Simulation summary

When the Feᵢ defect in zincblende ZnS [F-43m, cubic] is calculated with DD-RSH-CAM, the shortest Fe–S separation, defect charge +3 is 2.27 Å, the shortest Fe–S separation, defect charge +2 is 2.34 Å and the shortest Fe–S separation, defect charge +1 is 2.38 Å.